DFT results

| compound | system | theory | remark | result |
|---|---|---|---|---|
| HF-mediated Si–O bond scission in the SiO₂ model cluster Si(OH)₃-OSiF₃ in water | 3 extra explicit H2O, [etchant] = 1 M, associative pathway | ωB97M-V/SMD//B3LYP-D4 | this method missed its lab check; the change with temperature is unreliable | free energy of activation ΔG_act (80 °C, max. rise from reactants or any prior minimum) 51.9 kJ mol⁻¹; decadic logarithm of the Eyring–Polanyi rate per bond in s⁻¹ at 80 °C with etchant at 1 mol dm⁻³ 5.2 |
| the aqueous cleavage of the Si-N bond of Si(CH2SiH3)(OH)2-NHSiH3 (a cluster model of SiCN) by H3PO4 | 3 further explicit waters, etchant at 1 mol/L, associative path | ωB97M-V/SMD//B3LYP-D4 | this method missed its lab check; the change with temperature is unreliable; ωB97M-V's Si-N barriers are far below those from measured etch rates | free energy of activation ΔG_act (80 °C, max. rise from reactants or any prior minimum) 51.8 kJ mol⁻¹; decadic logarithm of the Eyring–Polanyi rate per bond in s⁻¹ at 80 °C with etchant at 1 mol dm⁻³ 5.2; free energy of activation ΔG_act (160 °C, max. rise from reactants or any prior minimum) 70.0 kJ mol⁻¹; decadic logarithm of the Eyring–Polanyi rate per bond in s⁻¹ at 160 °C with etchant at 1 mol dm⁻³ 4.5 |
| aqueous reaction in which H₂O₂ oxidizes the germanium cluster model GeH(GeH₃)₂-H at its Ge–H bond | 4 extra explicit waters, c(etchant) = 1 mol/L, oxidation in one step | ωB97M-V/SMD//B3LYP-D4 | this method missed its lab check; the change with temperature is unreliable; B3LYP-D4 and ωB97M-V disagree, so the saddle may be misplaced; probably too high, as this functional overestimates saddles with a long O-O bond; ωB97M-V's barriers for Ge and SiGe are far above those from measured etch rates | free energy of activation ΔG_act (80 °C, max. rise from reactants or any prior minimum) 167.0 kJ mol⁻¹; decadic logarithm of the Eyring–Polanyi rate per bond in s⁻¹ at 80 °C with etchant at 1 mol dm⁻³ -11.8 |
| Si–N bond scission in Si(OH)₃-NHSi(CH₃)₃, a molecular model of SiCN, via acidic hydrolysis with H₃O⁺ in water | 3 extra explicit H2O, [etchant] = 1 M, associative pathway | ωB97M-V/SMD//B3LYP-D4 | this method missed its lab check; the change with temperature is unreliable; ωB97M-V's Si-N barriers are far below those from measured etch rates | free energy of activation ΔG_act (80 °C, max. rise from reactants or any prior minimum) 52.5 kJ mol⁻¹; decadic logarithm of the Eyring–Polanyi rate per bond in s⁻¹ at 80 °C with etchant at 1 mol dm⁻³ 5.1; free energy of activation ΔG_act (160 °C, max. rise from reactants or any prior minimum) 70.0 kJ mol⁻¹; decadic logarithm of the Eyring–Polanyi rate per bond in s⁻¹ at 160 °C with etchant at 1 mol dm⁻³ 4.5 |
| the aqueous oxidation of the Si-Ge bond of SiH(GeH3)(SiH3)-GeH3 (a cluster model of SiGe) by HO2⁻ | 3 further explicit waters, etchant at 1 mol/L, multistep oxidation | ωB97M-V/SMD//B3LYP-D4 | this method missed its lab check; the change with temperature is unreliable; ωB97M-V's barriers for Ge and SiGe are far above those from measured etch rates | free energy of activation ΔG_act (80 °C, max. rise from reactants or any prior minimum) 62.2 kJ mol⁻¹; decadic logarithm of the Eyring–Polanyi rate per bond in s⁻¹ at 80 °C with etchant at 1 mol dm⁻³ 3.7 |
| the aqueous cleavage of the Ge-Ge bond of GeH3-GeH3 (a cluster model of germanium) by F⁻ | 3 further explicit waters, etchant at 1 mol/L, direct path with no adduct | ωB97M-V/SMD//B3LYP-D4 | this method missed its lab check; the change with temperature is unreliable; ωB97M-V's barriers for Ge and SiGe are far above those from measured etch rates | free energy of activation ΔG_act (80 °C, max. rise from reactants or any prior minimum) 161.3 kJ mol⁻¹; decadic logarithm of the Eyring–Polanyi rate per bond in s⁻¹ at 80 °C with etchant at 1 mol dm⁻³ -11.0 |
| aqueous cleavage of the Si-Si bond of SiF-Si across the dimer of a nine-atom cage cut from Si(100) and capped with H (a cluster model of silicon) by F⁻ | 3 extra explicit H2O, [etchant] = 1 M, associative pathway | ωB97M-V/SMD//B3LYP-D4 | this method missed its lab check; the change with temperature is unreliable | free energy of activation ΔG_act (80 °C, max. rise from reactants or any prior minimum) 52.3 kJ mol⁻¹; decadic logarithm of the Eyring–Polanyi rate per bond in s⁻¹ at 80 °C with etchant at 1 mol dm⁻³ 5.1 |
| HF/AcOH-induced Si–O scission in Si(OSiH₃)₂F-OSiH₃ (a cluster mimicking SiO₂) in aqueous medium | with 3 extra water molecules treated explicitly, 1 mol L⁻¹ preassembled etchant, via an associative pathway | ωB97M-V/SMD//B3LYP-D4 | this method missed its lab check; the change with temperature is unreliable | free energy of activation ΔG_act (80 °C, max. rise from reactants or any prior minimum) 56.2 kJ mol⁻¹; log10(k_Eyring/s⁻¹) per bond at 80 °C with 1 mol/L pre-associated etchant 4.6 |
| the aqueous cleavage of the Si-N bond of Si(NH2)3-NHSi(CH3)3 (a cluster model of SiCN) by HF | 3 further explicit waters, etchant at 1 mol/L, associative path | ωB97M-V/SMD//B3LYP-D4 | this method missed its lab check; the change with temperature is unreliable; probably overstates the barrier, as another protonated group would leave first; ωB97M-V's Si-N barriers are far below those from measured etch rates | free energy of activation ΔG_act (80 °C, max. rise from reactants or any prior minimum) 55.9 kJ mol⁻¹; decadic logarithm of the Eyring–Polanyi rate per bond in s⁻¹ at 80 °C with etchant at 1 mol dm⁻³ 4.6 |
| splitting of the Ge–H bond in Ge(GeH₃)(OH)₂–H (a cluster mimicking Ge) by molecular water under aqueous conditions | extra explicit H2O: 3, medium: pure water, mechanism: associative | ωB97M-V/SMD//B3LYP-D4 | this method missed its lab check; the change with temperature is unreliable; ωB97M-V's barriers for Ge and SiGe are far above those from measured etch rates | free energy of activation ΔG_act (80 °C, max. rise from reactants or any prior minimum) 157.8 kJ mol⁻¹; common logarithm of the transition-state theory (TST) rate per bond per second in pure water at 80 °C -10.5; free energy of activation ΔG_act (160 °C, max. rise from reactants or any prior minimum) 171.9 kJ mol⁻¹; common logarithm of the transition-state theory (TST) rate per bond per second in pure water at 160 °C -7.8 |
| aqueous cleavage of the Si-Si bond of Si(OH)-Si under the dimer of a nine-atom cage cut from Si(100) and capped with H (a cluster model of silicon) by F⁻ | 3 extra explicit H2O, [etchant] = 1 M, associative pathway | ωB97M-V/SMD//B3LYP-D4 | this method missed its lab check; the change with temperature is unreliable | free energy of activation ΔG_act (80 °C, max. rise from reactants or any prior minimum) 59.7 kJ mol⁻¹; decadic logarithm of the Eyring–Polanyi rate per bond in s⁻¹ at 80 °C with etchant at 1 mol dm⁻³ 4.0 |
| aqueous cleavage of the B-O bond of [B(OH)3-OH]⁻ by H2O2 (keeping its O-O bond) | reactants plus 3 explicit H2O, etchant conc. 1 M, dissociative mechanism | ωB97M-V/SMD//B3LYP-D4 | this method missed its lab check; the change with temperature is unreliable | free energy of activation ΔG_act (80 °C, max. rise from reactants or any prior minimum) 58.7 kJ mol⁻¹; decadic logarithm of the Eyring–Polanyi rate per bond in s⁻¹ at 80 °C with etchant at 1 mol dm⁻³ 4.2 |
| aqueous-phase Si–N bond cleavage by H2O, aided by ethylenediamine, in the SiN_x model cluster Si(NH₂)₃-N(SiH₃)₂ | 3 extra explicit H2O, [etchant] = 1 M, associative pathway | ωB97M-V/SMD//B3LYP-D4 | this method missed its lab check; the change with temperature is unreliable; probably overstates the barrier, as another protonated group would leave first; ωB97M-V's Si-N barriers are far below those from measured etch rates | maximum Gibbs energy rise from the reactants or any on- or off-path minimum to a later transition state at 80 °C 90.5 kJ mol⁻¹; decadic logarithm of the Eyring–Polanyi rate per bond in s⁻¹ at 80 °C with etchant at 1 mol dm⁻³ -0.5 |
| Si–Br bond-breaking reaction of SiH₂(SiH₃)–Br, a cluster model for Si following halogen-based etching, with HF₂⁻(aq) | 3 extra explicit H2O, [etchant] = 1 M, associative pathway | ωB97M-V/SMD//B3LYP-D4 | this method missed its lab check; the change with temperature is unreliable; rough, as its top isn't a saddle | free energy of activation ΔG_act (80 °C, max. rise from reactants or any prior minimum) 40.1 kJ mol⁻¹; decadic logarithm of the Eyring–Polanyi rate per bond in s⁻¹ at 80 °C with etchant at 1 mol dm⁻³ 6.9 |
| the aqueous cleavage of the Si-N bond of Si(NH2)2-NH in the ring Si(NH2)2NH(SiH2NH) (a cluster model of silicon nitride) by HF2⁻ | 3 further explicit waters, etchant at 1 mol/L, associative path | ωB97M-V/SMD//B3LYP-D4 | this method missed its lab check; the change with temperature is unreliable; ωB97M-V's Si-N barriers are far below those from measured etch rates | free energy of activation ΔG_act (80 °C, max. rise from reactants or any prior minimum) 47.7 kJ mol⁻¹; decadic logarithm of the Eyring–Polanyi rate per bond in s⁻¹ at 80 °C with etchant at 1 mol dm⁻³ 5.8 |
| aqueous cleavage of the Sn-O bond of Sn(OH)3-OSi(OH)3 (a cluster model of a silicate of Sn) by acid hydrolysis with H3O⁺ | with 3 extra water molecules treated explicitly, 1 mol L⁻¹ etchant, via hydrolysis | ωB97M-V/SMD//B3LYP-D4 | this method missed its lab check; the change with temperature is unreliable; the metal has fewer neighbors than in many solids, so may react far more easily than its film; the metal may hold too few waters; ωB97M-V's barriers on metals are below measured ones; forms with a further bridge, which can be much lower, were left out | free energy of activation ΔG_act (80 °C, max. rise from reactants or any prior minimum) 45.8 kJ mol⁻¹; decadic logarithm of the Eyring–Polanyi rate per bond in s⁻¹ at 80 °C with etchant at 1 mol dm⁻³ 6.1; free energy of activation ΔG_act (160 °C, max. rise from reactants or any prior minimum) 47.1 kJ mol⁻¹; decadic logarithm of the Eyring–Polanyi rate per bond in s⁻¹ at 160 °C with etchant at 1 mol dm⁻³ 7.3 |
| Ge–H bond rupture by F⁻(aq) in the Ge model cluster GeH₂(GeH₃)–H | extra explicit H2O: 3, etchant: 1 mol/L, pathway: direct, no adduct | ωB97M-V/SMD//B3LYP-D4 | this method missed its lab check; the change with temperature is unreliable; ωB97M-V's barriers for Ge and SiGe are far above those from measured etch rates | free energy of activation ΔG_act (80 °C, max. rise from reactants or any prior minimum) 185.8 kJ mol⁻¹; decadic logarithm of the Eyring–Polanyi rate per bond in s⁻¹ at 80 °C with etchant at 1 mol dm⁻³ -14.6 |
| wet-etch step in which aqueous OH⁻ breaks the Ga-Sb bond of the GaSb cluster model GaCl₂(H₂O)-SbH₂ | with 3 extra water molecules treated explicitly, 1 mol L⁻¹ etchant, via hydrolysis | ωB97M-V/SMD//B3LYP-D4 | this method missed its lab check; the change with temperature is unreliable; the metal has fewer neighbors than in many solids, so may react far more easily than its film; the metal may hold too few waters; ωB97M-V's barriers on metals are below measured ones | free energy of activation ΔG_act (80 °C, max. rise from reactants or any prior minimum) 172.0 kJ mol⁻¹; decadic logarithm of the Eyring–Polanyi rate per bond in s⁻¹ at 80 °C with etchant at 1 mol dm⁻³ -12.6 |
| Si-N bond breaking by 2 HF (aqueous, Si3N4 cluster model Si(NHSiH₃)₂F-NHSiH₃) | with 3 extra water molecules treated explicitly, 1 mol L⁻¹ preassembled etchant, via an associative pathway | ωB97M-V/SMD//B3LYP-D4 | this method missed its lab check; the change with temperature is unreliable; ωB97M-V's Si-N barriers are far below those from measured etch rates | free energy of activation ΔG_act (80 °C, max. rise from reactants or any prior minimum) 54.9 kJ mol⁻¹; log10(k_Eyring/s⁻¹) per bond at 80 °C with 1 mol/L pre-associated etchant 4.8 |
| the aqueous cleavage of the Si-F bond of Si(OSiH3)2(OH)-F (a cluster model of fluorinated SiO2) by acid hydrolysis with H3O⁺ | 3 further explicit waters, etchant at 1 mol/L, associative path | ωB97M-V/SMD//B3LYP-D4 | this method missed its lab check; the change with temperature is unreliable; probably too high, as the hydronium must stay beside the bond | free energy of activation ΔG_act (80 °C, max. rise from reactants or any prior minimum) 101.8 kJ mol⁻¹; decadic logarithm of the Eyring–Polanyi rate per bond in s⁻¹ at 80 °C with etchant at 1 mol dm⁻³ -2.2; free energy of activation ΔG_act (160 °C, max. rise from reactants or any prior minimum) 116.6 kJ mol⁻¹; decadic logarithm of the Eyring–Polanyi rate per bond in s⁻¹ at 160 °C with etchant at 1 mol dm⁻³ -1.1 |
| Si-Si scission by HF(aq) (Si model cluster: Si(SiH₃)₂F-SiH₃) | 3 extra explicit H2O, [etchant] = 1 M, associative pathway | ωB97M-V/SMD//B3LYP-D4 | this method missed its lab check; the change with temperature is unreliable; the vibrations don't confirm a saddle | free energy of activation ΔG_act (80 °C, max. rise from reactants or any prior minimum) 98.5 kJ mol⁻¹; decadic logarithm of the Eyring–Polanyi rate per bond in s⁻¹ at 80 °C with etchant at 1 mol dm⁻³ -1.7 |
| the aqueous oxidation of the Si-Ge bond of Si(SiH3)2(OH)-GeH3 (a cluster model of SiGe) by H2O2 | 3 further explicit waters, etchant at 1 mol/L, multistep oxidation | ωB97M-V/SMD//B3LYP-D4 | this method missed its lab check; the change with temperature is unreliable; ωB97M-V's barriers for Ge and SiGe are far above those from measured etch rates | free energy of activation ΔG_act (80 °C, max. rise from reactants or any prior minimum) 103.1 kJ mol⁻¹; decadic logarithm of the Eyring–Polanyi rate per bond in s⁻¹ at 80 °C with etchant at 1 mol dm⁻³ -2.4 |
| aqueous Si–O hydrolysis (cluster: Si(OH)₃-OSiH₃, model for: SiO₂, reagent: H2O, assisting species: H₂SO₄) | with 3 extra water molecules treated explicitly, 1 mol L⁻¹ preassembled etchant, via an associative pathway | ωB97M-V/SMD//B3LYP-D4 | this method missed its lab check; the change with temperature is unreliable | free energy of activation ΔG_act (80 °C, max. rise from reactants or any prior minimum) 83.4 kJ mol⁻¹; log10(k_Eyring/s⁻¹) per bond at 80 °C with 1 mol/L pre-associated etchant 0.5; free energy of activation ΔG_act (160 °C, max. rise from reactants or any prior minimum) 99.1 kJ mol⁻¹; log10(k_Eyring/s⁻¹) per bond at 160 °C with 1 mol/L pre-associated etchant 1.0 |
| aqueous-phase oxidation of Si(GeH₃)(OH)₂-GeH₃ (a model cluster for SiGe) with H₂SO₅ at the Si-Ge bond | 3 additional explicit water molecules, 1 M preassociated etchant, single-step oxidation | ωB97M-V/SMD//B3LYP-D4 | this method missed its lab check; the change with temperature is unreliable; a structure keeps a stray imaginary mode; ωB97M-V's barriers for Ge and SiGe are far above those from measured etch rates | free energy of activation ΔG_act (80 °C, max. rise from reactants or any prior minimum) 108.3 kJ mol⁻¹; log10(k_Eyring/s⁻¹) per bond at 80 °C with 1 mol/L pre-associated etchant -3.2; free energy of activation ΔG_act (130 °C, max. rise from reactants or any prior minimum) 118.1 kJ mol⁻¹; log10(k_Eyring/s⁻¹) per bond at 130 °C with 1 mol/L pre-associated etchant -2.4 |